Calculated properties

Mn2FeAsO6 in R3 | PBE0 | theoretical band gap: 3.28 eV
K2NaAuTe2 in Ibam | DFT-PBE | volume: 39.4 Å³/atom
NaMoN2 in P6_3/mmc | DFT-r2SCAN | volume: 10.9 Å³/atom
HgCdSiTe4 in I-4 | DFT-r2SCAN | energy above competing phases: 6 meV/atom | cohesive energy: 2.44 eV/atom